Simulation summary

At the DFT-PBEsol level, β-Si<sub>3</sub>N<sub>4</sub> shows a relative energy E<sub>rel</sub> (reference: Fd-3m structure) of -78.21 meV atom⁻¹.